We ran r2SCAN (VASP) on Pd interstitial at the (111) ISF in germanium (Ge) in Fd-3m, No. 227 (defect charge of 0) (remark: not checked against measurements; the reference site may not be converged) and found that its defect–fault interaction energy at the energetically preferred fault site, negative if attractive is -0.223 eV.